Calculated properties

Ba2Eu2ZnPtO8 in Pnma, 151Eu Mössbauer spectrum / DFT (r2SCAN) / mean isomer shift against EuF3 1.7 mm/s
Eu₅In₂Sb₆ in Pbam, recoil-free γ-ray resonance absorption by europium-151 / r2SCAN+rVV10 / mean isomer shift against EuF3 -10.3 mm/s